monoclinic zirconium(IV) oxide, vacancy-Ca pair (Vac_O–Ca_Zr), charge state -1, total spin 1/2, O site with CN = 3 (avg. O–Zr 2.09 Å), point group ≈ C1
functional: HSE
combined contribution of all calcium atoms to the net spin magnetisation: 0.11 electrons
combined contribution of all oxygen atoms to the net spin magnetisation: 0.28 electrons
combined contribution of all zirconium atoms to the net spin magnetisation: 0.61 electrons